Calculated properties

a-In-Ga-O (cation ratio In:Ga = 2:1), In atom (bonded to 6 O; 2.71 Å from the defect) at interstitial H (charge -1; as a hydroxyl; nearest metals Ga at 2.4 Å, In at 2.7 Å, In at 2.8 Å, In at 2.8 Å and In at 3.2 Å) | LAK on r2SCAN geometries (remark: such values missed their lab check, which had only other elements; a learned potential made the glass; it may ionize in a larger cell; metals trap two of the electrons, and in HSE06 such forms are almost never as stable as charge +1) | C_Q (e²qQ/h) of ¹¹⁵In: 197 MHz
InGaZnO<sub>4</sub> in the amorphous state, In atom (bonded to 4 O and 1 H; to 4 O without the defect; 1.81 Å from the defect) at an O vacancy holding one H (charge -1; as H on metal; the missing O was bonded to 3 In and 1 Ga; nearest metals In at 1.6 Å, In at 1.8 Å, In at 2.2 Å, Zn at 3.5 Å and Ga at 3.6 Å) | LAK on r2SCAN geometries (remark: such values missed their lab check, which had only other elements; a learned potential made the glass; metals trap two of the electrons, and in HSE06 such forms are almost never as stable as charge +1) | C_Q (e²qQ/h) of ¹¹⁵In: -188 MHz
amorphous In-Ga-Zn oxide (In:Ga:Zn = 2:1:2), In atom (bonded to 6 O; 3.03 Å from the defect) at interstitial H (charge -1; as H on metal; nearest metals Zn at 1.6 Å, Ga at 1.8 Å, In at 3.0 Å, Zn at 3.5 Å and In at 3.5 Å) | DFT (r2SCAN) (remark: such values missed their lab check, which had only other elements; a learned potential made the glass; usually not the lowest form at this charge; includes a lasting rearrangement of the glass) | C_Q (e²qQ/h) of ¹¹⁵In: -164 MHz | EFG asymmetry parameter η: 0.88
In-Ga-Zn oxide (amorphous, 3:1:1 metal atomic ratio), In atom (bonded to 6 O; to 5 O without the defect; 2.74 Å from the defect) at interstitial H (charge -1; as a hydroxyl; nearest metals In at 2.7 Å, In at 2.7 Å, In at 3.0 Å, In at 3.3 Å and In at 3.5 Å) | DFT (r2SCAN) (remark: such values missed their lab check, which had only other elements; a learned potential made the glass; it may ionize in a larger cell; metals trap two of the electrons, and in HSE06 such forms are almost never as stable as charge +1) | C_Q (e²qQ/h) of ¹¹⁵In: 309 MHz | EFG asymmetry parameter η: 0.41
In-Ga-Zn oxide (amorphous, 3:1:2 metal atomic ratio), In atom (with a share of the trapped electrons; neighbours O at 2.08, 2.16, 2.17 and 2.57 Å; nearest metal Zn at 3.14 Å; 3.02 Å from the defect) at interstitial H (charge -1; as a hydroxyl; nearest metals Zn at 2.5 Å, Ga at 2.9 Å, In at 2.9 Å, Ga at 2.9 Å and In at 3.0 Å) | DFT (r2SCAN) (remark: such values missed their lab check, which had only other elements; a learned potential made the glass; it may ionize in a larger cell; metals trap two of the electrons, and in HSE06 such forms are almost never as stable as charge +1) | C_Q (e²qQ/h) of ¹¹⁵In: -193 MHz | EFG asymmetry parameter η: 0.45
In<sub>2</sub>O<sub>3</sub> in the amorphous state, In atom (neighbours O at 2.04, 2.06, 2.09 and 2.10 Å; nearest metal In at 3.29 Å; 2.84 Å from the defect) at interstitial H (charge +1; as a hydroxyl; nearest metals In at 2.7 Å, In at 2.8 Å, In at 3.1 Å, In at 3.2 Å and In at 3.2 Å) | LAK on r2SCAN geometries (remark: such values missed their lab check, which had only other elements; a learned potential made the glass; includes a lasting rearrangement of the glass) | C_Q (e²qQ/h) of ¹¹⁵In: -226 MHz | EFG asymmetry parameter η: 0.55
amorphous In-Ga-Zn oxide (In:Ga:Zn = 10:1:1), In atom (bonded to 6 O; 3.62 Å from the defect) at interstitial H (charge -1; as a hydroxyl; nearest metals In at 2.6 Å, Ga at 2.7 Å, In at 2.7 Å, In at 3.1 Å and Zn at 3.2 Å) | HSE06 on r2SCAN geometries (remark: such values missed their lab check, which had only other elements; a learned potential made the glass; metals trap two of the electrons, and in HSE06 such forms are almost never as stable as charge +1; includes a lasting rearrangement of the glass) | C_Q (e²qQ/h) of ¹¹⁵In: -104 MHz
In-Ga-Zn oxide (amorphous, 2:1:1 metal atomic ratio), In atom (bonded to 5 O and 1 H; to 6 O without the defect; 2.19 Å from the defect) at an O vacancy holding one H (charge +1; as H on metal; the missing O was bonded to 2 In and 2 Zn; nearest metals Zn at 2.0 Å, In at 2.2 Å, In at 2.2 Å, Zn at 2.5 Å and Zn at 3.5 Å) | HSE06 on r2SCAN geometries (remark: such values missed their lab check, which had only other elements; a learned potential made the glass) | C_Q (e²qQ/h) of ¹¹⁵In: -280 MHz
In-Ga-Zn oxide (amorphous, 5:1:3 metal atomic ratio), In atom (bonded to 6 O; 3.76 Å from the defect) at interstitial H (charge -1; as H on metal; nearest metals Zn at 1.7 Å, Zn at 1.8 Å, Zn at 1.9 Å, In at 3.3 Å and In at 3.3 Å) | DFT (r2SCAN) (remark: such values missed their lab check, which had only other elements; a learned potential made the glass; usually not the lowest form at this charge) | C_Q (e²qQ/h) of ¹¹⁵In: -168 MHz | EFG asymmetry parameter η: 0.54
amorphous In-Ga-Zn oxide (In:Ga:Zn = 5:1:6), In atom (bonded to 6 O at 2.09 to 2.44 Å), defect-free, quenched sample 2 | DFT (r2SCAN) (remark: such values missed their lab check, which had only other elements; a learned potential made the glass; the sign means little, as η is near 1) | C_Q (e²qQ/h) of ¹¹⁵In: 221 MHz | EFG asymmetry parameter η: 0.93
a-In-Ga-O (cation ratio In:Ga = 1:1), In atom (bonded to 6 O; 2.38 Å from the defect) at interstitial H (charge -1; as a hydroxyl; nearest metals In at 2.4 Å, In at 2.5 Å, Ga at 2.8 Å, In at 2.9 Å and In at 3.0 Å) | HSE06 on r2SCAN geometries (remark: such values missed their lab check, which had only other elements; a learned potential made the glass; it may ionize in a larger cell; metals trap two of the electrons, and in HSE06 such forms are almost never as stable as charge +1; includes a lasting rearrangement of the glass) | C_Q (e²qQ/h) of ¹¹⁵In: -144 MHz
amorphous In-Ga-Zn oxide (In:Ga:Zn = 1:1:2), In atom (bonded to 6 O at 2.10 to 2.28 Å) (the higher in coupling of 2 such), defect-free, quenched sample 6 | DFT (r2SCAN) (remark: such values missed their lab check, which had only other elements; a learned potential made the glass) | C_Q (e²qQ/h) of ¹¹⁵In: 94 MHz | EFG asymmetry parameter η: 0.60
In-Ga-Zn oxide (amorphous, 3:2:1 metal atomic ratio), In atom (bonded to 5 O; 3.72 Å from the defect) at an O vacancy holding two H (charge 0; as two H on metals; the missing O was bonded to 2 In, 1 Ga and 1 Zn; nearest metals Zn at 1.9 Å, Ga at 2.1 Å, In at 2.5 Å, In at 3.1 Å and In at 3.6 Å) | DFT (r2SCAN) (remark: such values missed their lab check, which had only other elements; a learned potential made the glass; the sign means little, as η is near 1) | C_Q (e²qQ/h) of ¹¹⁵In: 244 MHz | EFG asymmetry parameter η: 0.95
a-In-Ga-O (cation ratio In:Ga = 1:2), In atom (bonded to 6 O; 3.93 Å from the defect) at an O vacancy (charge 0; the missing O was bonded to 1 In and 2 Ga; nearest metals Ga at 1.6 Å, Ga at 1.7 Å, In at 2.2 Å, In at 3.3 Å and Ga at 3.5 Å) | LAK on r2SCAN geometries (remark: such values missed their lab check, which had only other elements; a learned potential made the glass) | C_Q (e²qQ/h) of ¹¹⁵In: -180 MHz
amorphous In-Zn oxide (In:Zn = 2:1), In atom (bonded to 6 O at 2.13 to 2.25 Å), defect-free, quenched sample 2 | r2SCAN with semicore states (remark: such values missed their lab check, which had only other elements; a learned potential made the glass) | C_Q (e²qQ/h) of ¹¹⁵In: 179 MHz
In-Ga-Zn oxide (amorphous, 4:1:1 metal atomic ratio), In atom (bonded to 5 O; 3.09 Å from the defect) at interstitial H (charge -1; as H on metal; nearest metals In at 1.7 Å, In at 2.1 Å, In at 3.1 Å, Ga at 3.2 Å and Ga at 3.4 Å) | LAK on r2SCAN geometries (remark: such values missed their lab check, which had only other elements; a learned potential made the glass; usually not the lowest form at this charge) | C_Q (e²qQ/h) of ¹¹⁵In: 221 MHz
In-Ga-Zn oxide (amorphous, 4:2:3 metal atomic ratio), In atom (bonded to 5 O at 2.06 to 2.41 Å), defect-free quenched configuration #6 | r2SCAN with semicore states (remark: such values missed their lab check, which had only other elements; a learned potential made the glass) | C_Q (e²qQ/h) of ¹¹⁵In: 166 MHz